Computed values

[PBEsol] Ge3LaRh (I4mm, no. 107), constrained to the LaCoGe3 lattice: min. optical phonon freq. at Γ (imag. as negative) = 111.6 cm-1
[HSE06] CdNbPt2 (P4/mmm): mean atomic volume = 16.5 A^3/atom